Q: What does PBEsol give for NiCo$_2$HfO$_6$ (R3) (+2.4% equibiaxial strain in (0001))?
A: The atomic volume is 9.6 A^3/atom.

Q: What does HSE06+BSE give for CaH2 (Fm-3m) (+1% biaxial strain in the (001) plane, other dimensions held)?
A: The E$_b$^exc of the direct-exciton ground state is 0.576 eV and the RI at 589 nm (incl. excitons) is 2.307.